First-principles data

MgO2 [Pa-3] by GAM (remark: without LO-TO splitting) → maximum zone-center phonon frequency (no LO-TO splitting) 855 1/cm
WC-type ZrTe, +1.5% [112̄0] uniaxial strain by CHGNet 0.3.0 (machine-learned potential) (remark: doubtful: it relaxed to a cell whose proportions differ from the given one's by over 8%; without LO-TO splitting) → maximum zone-center phonon frequency (no LO-TO splitting) 149 1/cm